Calculated properties

H adatom on Hf/N-terminated HfN(100) by rev-vdW-DF2 (remark: the program warned about an electronic state) → minimum adsorbate–surface H–Hf distance 1.91 Å
SiH3(NMe2) adsorbed on aminated monoclinic HfO2(001), with 3.8 bridging NH2 and 3.8 bridging OH per nm², coverage 0.95 per nm², intact by r2SCAN+rVV10 (remark: the surface is metastable, as it has a lower form) → shortest H-Hf bond length between adsorbate and surface 2.27 Å, maximum adsorption-induced Si–H bond length change 0.020 Å